Formula & Space group & Theory & Calculated largest energy gap near the Fermi level [eV] & Calculated highest occupied to lowest unoccupied eigenvalue gap [eV] \\
\hline
cubic zinc zirconium fluoride ZnZrF6 & Fm-3m, cubic & HSEsol & 8.586 & 8.586 \\